Calculated properties

At the ωB97M-V//ωB97X-D3(BJ) level, gaseous GaCl2(NH2) (name: amidodichlorogallium) shows a Ga(4s) character of the attached electron's orbital at the anion's equilibrium geometry of 34 %, a Ga(4p) character of the attached electron's orbital at the anion's equilibrium geometry of 25 %, a Cl(3p) character of the attached electron's orbital at the anion's equilibrium geometry of 22 %, a N(2p) character of the attached electron's orbital at the anion's equilibrium geometry of 5 %, a portion of the geometry-optimised anion's extra-electron orbital falling outside the shells occupied in the free atoms of 8 % and a r_rms of the extra electron's orbital in the relaxed anion of 2.0 angstrom.

According to ωB97M-V//ωB97X-D3(BJ), gaseous Ga(OH)3 (name: trihydroxogallium) has a Ga(4s) character of the attached electron's orbital at the anion's equilibrium geometry of 35 %, a Ga(4p) character of the attached electron's orbital at the anion's equilibrium geometry of 24 %, an O(2p) character of the attached electron's orbital at the anion's equilibrium geometry of 23 %, a H(1s) character of the attached electron's orbital at the anion's equilibrium geometry of 5 %, a portion of the geometry-optimised anion's extra-electron orbital falling outside the shells occupied in the free atoms of 11 % and a r_rms of the extra electron's orbital in the relaxed anion of 2.0 angstrom.

According to ωB97M-V//ωB97X-D3(BJ), gaseous GaF2Cl (name: chlorodifluorogallium) has a Ga(4s) character of the attached electron's orbital at the anion's equilibrium geometry of 42 %, a Ga(4p) character of the attached electron's orbital at the anion's equilibrium geometry of 21 %, a F(2p) character of the attached electron's orbital at the anion's equilibrium geometry of 14 %, a Cl(3p) character of the attached electron's orbital at the anion's equilibrium geometry of 14 %, a portion of the geometry-optimised anion's extra-electron orbital falling outside the shells occupied in the free atoms of 8 % and a r_rms of the extra electron's orbital in the relaxed anion of 1.9 angstrom.

According to ωB97M-V//ωB97X-D3(BJ), gaseous Ga(NH2)2 (name: diamidogallium) has a Ga(4s) character of the attached electron's orbital at the anion's equilibrium geometry of 40 %, a Ga(4p) character of the attached electron's orbital at the anion's equilibrium geometry of 25 %, a N(2p) character of the attached electron's orbital at the anion's equilibrium geometry of 20 %, a H(1s) character of the attached electron's orbital at the anion's equilibrium geometry of 5 %, a portion of the geometry-optimised anion's extra-electron orbital falling outside the shells occupied in the free atoms of 7 % and a r_rms of the extra electron's orbital in the relaxed anion of 2.0 angstrom.

According to ωB97M-V//ωB97X-D3(BJ), gaseous GaCl2(NC4H8) (name: dichloro(pyrrolidino)gallium) has a Ga(4s) character of the attached electron's orbital at the anion's equilibrium geometry of 32 %, a Ga(4p) character of the attached electron's orbital at the anion's equilibrium geometry of 24 %, a Cl(3p) character of the attached electron's orbital at the anion's equilibrium geometry of 18 %, a N(2p) character of the attached electron's orbital at the anion's equilibrium geometry of 14 %, a portion of the geometry-optimised anion's extra-electron orbital falling outside the shells occupied in the free atoms of 8 % and a r_rms of the extra electron's orbital in the relaxed anion of 2.1 angstrom.

According to ωB97M-V//ωB97X-D3(BJ), gaseous GaMe(OtBu) (name: (tert-butoxo)(methyl)gallium) has a Ga(4s) character of the attached electron's orbital at the anion's equilibrium geometry of 32 %, a Ga(4p) character of the attached electron's orbital at the anion's equilibrium geometry of 27 %, a C(2p) character of the attached electron's orbital at the anion's equilibrium geometry of 18 %, an O(2p) character of the attached electron's orbital at the anion's equilibrium geometry of 8 %, a C(2s) character of the attached electron's orbital at the anion's equilibrium geometry of 4 % and a portion of the geometry-optimised anion's extra-electron orbital falling outside the shells occupied in the free atoms of 7 %.

At the ωB97M-V//ωB97X-D3(BJ) level, gaseous GaFBr (name: bromofluorogallium) shows a Ga(4s) character of the attached electron's orbital at the anion's equilibrium geometry of 41 %, a Br(4p) character of the attached electron's orbital at the anion's equilibrium geometry of 34 %, a Ga(4p) character of the attached electron's orbital at the anion's equilibrium geometry of 13 %, a F(2p) character of the attached electron's orbital at the anion's equilibrium geometry of 8 %, a portion of the geometry-optimised anion's extra-electron orbital falling outside the shells occupied in the free atoms of 4 % and a r_rms of the extra electron's orbital in the relaxed anion of 2.1 angstrom.